Simulation summary

α-Sr$_2$VO$_4$, point defect $\mathrm{Cr_{V}}$, substitution level 1/5 | HSE06 | M$_{tot}$ per cell 6 μB | maximum spin magnetic moment on a single atom 2.750 μB
Sr$_2$Cu$_2$ZnO$_2$Se$_2$ in I4/mmm, tetragonal, (100) surface, 8.1 Å thick film | EV93 | EA 2.88 eV
BaZn2Si2 in I4/mmm | BEEF-vdW | density of electronic states g(E) within roughly 0.2 eV on either side of the Fermi level 0.194 states/eV per atom
Ca$_2$PdAu in Fm$\bar{3}$m, cubic, (110) surface, 12.5 Å thick film | PBEsol | specific surface energy 0.76 J m-2
chalcopyrite ZnGeAs$_2$ | HSE06 | computed largest E$_g$ near the Fermi energy 1.044 eV | computed HOMO-LUMO energy gap ΔE$_{HL}$ 1.044 eV; vs measured: band gap 1.15 eV
Mg6ZnAl in C2/m, neutral Zn interstitial, 32-atom cell, from the pure elements | mBEEF (remark: doubtful: it includes the strain energy of another functional's geometry) | formation energy 0.82 eV
La$_5$Rh$_2$Ge in Fmmm, orthorhombic, point defect $\mathrm{Ga_{Ge}}$, substitution level 1/4 | r2SCAN | substitution energy 0.76 eV
LiH2N in C2/c, sheet, 3 layers | HSE06+D3 | ionization potential (IP) 5.18 eV